| formula | theory | remark | σ of the occupied KS level of H over sites, charge -1 [eV] |
|---|---|---|---|
| H interstitial in amorphous In-Ga-Sn-O (In:Ga:Sn = 1:1:1) | HSE06 (relaxed in HSE06) | a learned potential made the glass; probably too shallow; leaves out levels buried in the valence band | 0.26 |